inward migration of nitrogen at the Ni/Si-terminated (010) surface of NiSi, lattice setting b < a < c, most weakly held atom of the N overlayer at 5.2 × 10¹⁴ atoms/cm² (3 per cell), the remaining atoms left on the surface, initial state the most stable site at depth ≤ 2.15 Å, final state the most stable site at depth 2.15–4.3 Å
functional: rev-vdW-DF2
remark: not checked against measurements; not the effective barrier, as the route passes a lower minimum that would trap the atom
transition-state energy relative to the initial state, excluding zero-point energy: 1.35 eV

the reaction HCOOH* → HCOO* + H* on Ir(211) precovered with 1.6 (Cp) per nm², 1.82 nm² cell
functional: harmonic transition-state theory on r²SCAN+rVV10//rev-vdW-DF2
remark: the same calculation in rev-vdW-DF2 missed its lab check on clean surfaces' barriers
log10 k_fwd (s⁻¹) at 200 °C: 12.7
log10 k_fwd (s⁻¹) at 300 °C: 12.7
log10 k_fwd (s⁻¹) at 400 °C: 12.8
log10 of the site-normalized backward rate constant in s⁻¹ at unit coverages, 300 °C: 0.4